DFT results

At the r2SCAN on r2SCAN+rVV10 geometries level, an Al atom (bonded to 3 Br, and to 3 O of the surface) of intact adsorbed AlBr3 on surface-hydroxylated (0001) α-Al2O3 (areal density of bridging OH = 15.3 nm⁻²) (adsorbed at a surface density of 0.73 × 10¹⁴ per cm²) shows a ground-state q_Bader(Al) of 2.42 e, a net Bader charge of the core-ionized aluminum atom, core-hole charge included of 2.42 e and a ΔN_Bader of the adsorbate (core-hole state minus ground state, overestimates charge transfer) of 0.28.